First-principles data

Within HISS, a regular near-interface Si–Si bond in SiO$_{2}$/Si$_{0.5}$Ge$_{0.5}$(001) (Si$_{0.5}$Ge$_{0.5}$ pseudomorphic to Si) (1.6 Å into the Si0.5Ge0.5 from interface 1, total charge 0, reaction: among the atoms of Si-Si + H2O, a step that breaks Si-Si and O-H and forms Si-O, Si-H and Si-O) (remark: one path at one site in one model; a more direct path may be much lower; not checked against measurements) is found to have a saddle-point energy relative to the neutral site and H$_{2}$O at infinite separation of 2.65 eV.

the reaction IrO* → Ir* + O* on Ir(211) was studied in r²SCAN+rVV10//rev-vdW-DF2 (remark: this method puts whole depositions too far uphill), where its ΔE of reaction with adsorbates at infinite separation equals 0.08 eV.

gaseous SiH3(NHMe) (name: (methylamino)silane) was studied in CCSD(T)//ωB97X-D3(BJ) (remark: not checked against measurements), where its IP_vert equals 9.22 eV and its AIE equals 8.71 eV.

Within r2SCAN meta-GGA, an O atom (bonded to 1 In, 1 Ga and 2 Zn; 3.96 Å from the defect) at interstitial H (charge -1; as H on metal; nearest metals Zn at 1.7 Å, In at 2.0 Å, Ga at 2.4 Å, Zn at 3.0 Å and Ga at 3.1 Å) in InGaZnO$_{4}$ (amorphous, quench rate = 3 K/ps) (remark: not checked against measurements; a learned potential made the glass; usually not the lowest form at this charge; without the cell's charged background, about 0.2 eV higher per unit of positive charge; with the core hole its sign may differ) is found to have an O 1s binding energy shift without final-state effects, relative to the O average in the defect-free film of -0.17 eV and an initial-state ΔBE(O 1s) vs. the same atom without the defect of -0.16 eV.

Within r²SCAN+rVV10, SiMe3Cl adsorbed on Si(100)-(2×1), with one Cl on each dimer atom (coverage 0.85 per nm², intact) is found to have a net charge of the adsorbed species by Bader partitioning of 0.01 e and a ΔE$_{vac}$ on adsorption of -0.08 eV.

A surface Si atom (bonded to 4 O, and to N of the adsorbate; 1.5 Å below the adsorbate-free surface's top heavy atom) beside intact adsorbed SiMe3(NMe2) on dried a-SiO$_{2}$ slab with a free OH coverage of 1.4 nm⁻² and strained Si exposed at the surface (coverage 0.69 per nm²) was studied in r²SCAN on r²SCAN+rVV10 geometries (remark: one small patch, and a learned potential made the glass; the surface is metastable, as it has a lower form), where its net Bader charge of the silicon atom in the ground state equals 3.20 e and its Bader charge on Si in the core-hole state, including the charge of the hole equals 3.22 e.

the aqueous equilibrium [SnF2(H2O)] + F⁻ ⇌ [SnF3]⁻ + H2O was studied in PBE0-D3(BJ)/SMD//B3LYP-D4 with 12 explicit outer waters (remark: the same calculation in ωB97M-V/SMD missed its lab check; the method's mean absolute error on like measurements is 2.2 log units), where its log10 of the association constant at 25 °C equals 1.0.

Within r²SCAN+rVV10, a freestanding (010)-oriented nonpolar Pbcn HfO$_{2}$ thin film with a thickness of 4 cation layers (indexed on a 4.9 × 5.7 × 5.2 Å cell, bare) (remark: the same calculation in HSE06 missed its lab check; the k-mesh can miss a band edge) is found to have an ionisation potential from the bulk valence band maximum averaged over the two faces of 7.89 eV.

The reaction Si-O + H2O → Si-OH + H-O of one molecule with one Si-O bond in a-HfSiO$_{4}$ (at one 1.65 Å bond picked for a low transition state, with the attacked Si bonded to 4 O, and the leaving O to 1 Si and 2 Hf at angles of 102° and 127° to the bond) was studied in rev-vdW-DF2 on r²SCAN+rVV10 geometries (remark: the same calculation in r2SCAN+rVV10 missed its lab check on reaction energies; a learned potential made the glass; other bonds change too; the search is unsure in glasses with a metal; the attacked bond doesn't fully break), where its reaction energy ΔE referenced to the isolated molecule and the bare glass, negative if favorable equals -0.59 eV.

The reaction Ga* + 3 HCl(g) + CO(g) → Ga vacancy holding 3 H + GaCl3(CO)(g) at a top Ga atom (originally bonded to 3 O) on bare β-Ga2O3(010) (1.37 nm² cell) was studied in rev-vdW-DF2//r²SCAN+rVV10 (remark: not checked against measurements; the surface is metastable, as it has a lower form), where its energy of the overall reaction per atom removed equals -4.03 eV.

S segregated at the Σ9 (221)[1$\bar{1}$0] symmetric tilt grain boundary in fcc Ag (one solute atom per 0.76 nm²) was studied in RPBE (remark: the same calculation in r2SCAN missed its lab check), where its ΔE$_{seg}$ for the most stable segregation site, bulk Ag substitutional reference (negative = attractive) equals -0.34 eV.

C$_{6}$H$_{6}$* dissociation to cyclo[CCHCHCHCHCH]* and H* over Cu(111) was studied in harmonic transition-state theory on optB88-vdW//rev-vdW-DF2 (remark: the same calculation in rev-vdW-DF2 missed its lab check on barriers), where its log10 of the forward rate constant in s⁻¹ at 200 °C equals -3.6, its log10 of the forward rate constant in s⁻¹ at 300 °C equals -0.8, its log10 of the forward rate constant in s⁻¹ at 400 °C equals 1.2, its lg(k$_{rev}$/s⁻¹) at 300 °C, site-normalised, unit coverages equals 7.9 and its log₁₀ of the surface reaction probability per collision from the gas phase at 300 °C equals -10.2.

MoO(OH)$_{3}$(H$_{2}$O) + HF = MoOF(OH)$_{2}$(H$_{2}$O)$_{2}$ (aqueous) was studied in r²SCAN-D4/SMD//B3LYP-D4 with no outer waters (remark: not checked against measurements, and ωB97M-V/SMD's mean absolute error on binding constants is 8.1 log units), where its log K value for the reaction at 25 °C equals 6.5.

Within rev-vdW-DF2, the reaction Cu(acac)2* → Cu(CH3C(O)CHC(CH2)O)(acac)* + H* on Al-terminated θ-CuAl2(001) precovered with 21.9 Cu per nm² (1.83 nm² cell, acac: acetylacetonate) (remark: this method missed its lab check on clean surfaces' barriers; counts from the reactant's rearranged layer; the top may be too high, as its layer is in a higher form than the reactant's; the layer is metastable; the clean surface was searched harder than the layer; it binds differently on the clean surface) is found to have a transition-state destabilization relative to the clean surface, both energies referenced to the gas (positive = less stable) of 1.01 eV.

A vacancy of Si in beta-Si3N4 (P63/m) (charge -3, spin 1/2, about Cs symmetry, nucleus: N with 2 Si at 1.66 Å, 2.64 Å from the atom with the most spin) was studied in HSE06 hybrid DFT, where its l = 1 component of the spin population in the atom's PAW sphere equals 0.093 electrons.

Within r²SCAN+rVV10//rev-vdW-DF2, Si adatom on Ru(0001) precovered with 15.7 Si atoms per nm² (1.02 nm² cell) (remark: the same calculation in rev-vdW-DF2 missed its lab check on clean surfaces; the layer is metastable) is found to have an E$_{f}$ (vs. SiH$_{4}$(g), H$_{2}$(g)) of -0.65 eV and a change in adsorption energy relative to the clean surface (positive = weaker binding) of 0.65 eV.

Within PBEsol on r²SCAN geometries, Ru diffusing by the vacancy mechanism in iridium dioxide (IrO$_{2}$) (P4$_{2}$/mnm) (on Ir's site, paired with a vacancy of Ir, rich limits set by the pure elements or spontaneous vacancies, ignoring other compounds) (remark: the same calculation in r2SCAN missed its lab check; a lower path may be missing; diffusion in real samples may be far faster) is found to have an E$_{a}$ for diffusion, equilibrium c$_{v}$, Ir-rich of 7.46 eV and an E$_{a}$ for diffusion, equilibrium c$_{v}$, O-rich of 4.81 eV.

Within r²SCAN with HSE06 band edges, Se on As's site in zinc-blende GaAs (F-43m) (with the pure elements as reservoirs) (remark: not checked against measurements) is found to have a defect formation energy with E$_{F}$ halfway between the VBM and CBM of -0.10 eV and a defect charge state q (E$_{F}$ at midgap) of 1 e.

Within scalar-relativistic PBE0, an isolated neutral Mn–Mn atom pair (lowest electronic state found, relative to the separate atoms) (remark: not checked against measurements) is found to have an interaction energy ΔE$_{int}$ at 1.8 Å of 2.832 eV, an interaction energy ΔE$_{int}$ at 2 Å of 1.679 eV, an interaction energy ΔE$_{int}$ at 2.2 Å of 0.715 eV and an interaction energy ΔE$_{int}$ at 2.4 Å of 0.218 eV.

An O atom (bonded to 3 In and 1 Zn at 1.94 to 2.23 Å) in amorphous In-Ga-Zn oxide (In:Ga:Zn = 3:2:1) (defect-free, quenched sample 1) was studied in r2SCAN meta-GGA (remark: such values missed their lab check; a learned potential made the glass), where its oxygen-17 quadrupolar coupling C_Q equals 3.19 MHz and its EFG asymmetry parameter η equals 0.19.

Within transition-state theory on ωB97M-V//r²SCAN+rVV10, the reaction BH3(g) + H* → BH2* + H2(g) (exchange with a surface group; the two bonds swap partners) at a surface Si atom on H-terminated Si$_{0.5}$Ge$_{0.5}$(001)-(2×1), pseudomorphically strained to Si (−2.0%) (2.36 nm² cell) (remark: not checked against measurements; one random arrangement of the alloy; other bonds change too) is found to have a log10 of the number of barrier crossings per second per free site from the gas at 1 Torr, 400 °C of 4.2, a log10 of the number of barrier crossings per second per free site from the gas at 1 Torr, 600 °C of 4.5, a log10 of the number of barrier crossings per second per free site from the gas at 1 Torr, 800 °C of 4.7 and a log10 of the number of barrier crossings per second per free site from the gas at 1 Torr, 1000 °C of 4.9.

Within r²SCAN+rVV10, one CH4 molecule in a-Si:H (10% H, H$_{12}$Si$_{108}$ cell) (at one cell's lowest site, centred 2.09 Å from the nearest atom of the undisturbed glass, closest contact H to H 2.06 Å, at rest) (remark: a learned potential made the glass) is found to have a highest harmonic eigenfrequency of the guest with the glass immobilised of 3140 cm-1, a 2nd highest harmonic vibrational wavenumber of the guest in the rigid glass of 3140 cm-1, a 3rd highest harmonic eigenfrequency of the guest with the glass immobilised of 3120 cm-1, a 4th highest guest harmonic frequency in the frozen-host approximation of 3000 cm-1, a 5th highest guest harmonic frequency in the frozen-host approximation of 1520 cm-1 and a 6th highest guest harmonic frequency in the frozen-host approximation of 1510 cm-1.

Within DD-PBE0, interstitial H in amorphous In-Ga-Zn oxide (In:Ga:Zn = 1:1:2) (162-atom sample no. 3) (remark: a learned potential made the glass; the activation energy is too high, to judge by measurements) is found to have a macroscopic migration barrier, highest saddle on the easiest long-range path minus deepest-site energy, q = +1 of 1.08 eV.

Within DFT (PBEsol), Lu$_{2}$Ni$_{2}$Al (Immm) (r2SCAN structure, axes a < b < c) is found to have a Sharvin conductance per unit area through the (111) plane of 0.613 ×10¹⁵ S/m².

Within r²SCAN+rVV10 on rescaled rev-vdW-DF2 geometries, F absorbed interstitially just beneath the NiSi(111) surface with Ni/Si termination (axes b < a < c, 1.3 F atoms/nm², most stable site 2.15 to 4.3 Å deep) (remark: the same calculation in rev-vdW-DF2 missed its lab check on pure metals; a host atom moved far off its site) is found to have an energy of absorption per F atom from HF gas, releasing ½ H$_{2}$ gas (negative for exothermic uptake) of 2.47 eV and a ΔE vs. F(ads) of 4.49 eV.

Within RPBE on r²SCAN geometries, dissolved Mo in HfN (Fm-3m) (rich limits set by the pure elements or spontaneous vacancies, ignoring other compounds) (remark: the same calculation in r2SCAN missed its lab check) is found to have a Q (V_Hf mechanism, equilibrium, Hf-rich, from the most stable site) of 4.50 eV and an equilibrium E$_{a}$ for Hf-vacancy-assisted diffusion from the ground-state site, N-rich of 3.73 eV.

the reaction MoF2* → MoF* + F* on Mo(111) was studied in optB88-vdW//rev-vdW-DF2 (remark: the same calculation in rev-vdW-DF2 missed its lab check), where its energy barrier for the surface reaction from the adsorbed initial state equals 0.28 eV.

the gas-phase proton-transfer reaction MoOF$_{4}$ + CH$_{3}$OH → MoO(CH$_{3}$O)F$_{3}$ + HF was studied in ωB97X-D3(BJ), where its first reactant's reacting Mo–F bond length equals 1.84 Å, its BO_Mayer(Mo–F) of the reacting bond in reactant 1 equals 0.90, its q$_{Hirshfeld}$(Mo) in the first reactant equals 1.13 e, its d(H–O) of the reacting bond in the second reactant equals 0.96 Å and its MBO(H–O) for the reacting bond in the second reactant equals 0.98.

the reaction AlH(CH3)2Cl* → AlH(CH3)Cl* + CH3* on Al-terminated RuAl(100) was studied in harmonic transition-state theory on r²SCAN+rVV10//rev-vdW-DF2 (remark: the same calculation in rev-vdW-DF2 missed its lab check on barriers; a lower path, on which other bonds change too, may exist), where its log10 of the forward rate constant in s⁻¹ at 200 °C equals -2.7, its log10 of the forward rate constant in s⁻¹ at 300 °C equals 0.3, its log10 of the forward rate constant in s⁻¹ at 400 °C equals 2.4 and its lg(k$_{rev}$/s⁻¹) at 300 °C, site-normalised, unit coverages equals 0.1.

the reaction SiH$_{2}$BrI⁺(g) → SiH$_{2}$Br⁺(g) + I(g) was studied in ωB97M-V//ωB97X-D3(BJ) (remark: not checked against measurements), where its dissociation energy at 0 K equals 1.13 eV.

Within r²SCAN+rVV10, polar orthorhombic (Pca21) ZrO2 with Ca on 3.12% of the cation sites and compensating vacancies on 1.56% of the O sites ((111) film at -2% biaxial strain, one quasi-random Zr31CaO63 cell, uniform polarization reversal through the tetragonal structure) (remark: this method missed its lab check; real films switch at far lower fields) is found to have a forward intrinsic coercive field (maximum-slope estimate from the switching path) of 7.6 MV/cm and a backward intrinsic coercive field (maximum-slope estimate from the switching path) of 6.2 MV/cm.

Within transition-state theory with Eckart tunneling on ωB97M-V//ωB97X-D3(BJ), the gas-phase oxidative addition CuCp + Si2H6 → Cu(SiH3)2Cp (remark: this method missed its lab check on rates; in ωB97M-V at 300 °C it's limited by collisions, so only an upper bound; overstated, as the saddle lies below the reactants; may be far slower at low pressure) is found to have a log10 of the bimolecular rate constant in cm³/(molecule·s) at 100 °C (high-pressure limit) of -9.5, a log10 of the bimolecular rate constant in cm³/(molecule·s) at 200 °C (high-pressure limit) of -9.4, a log10 of the bimolecular rate constant in cm³/(molecule·s) at 300 °C (high-pressure limit) of -9.4 and a log10 of the bimolecular rate constant in cm³/(molecule·s) at 400 °C (high-pressure limit) of -9.4.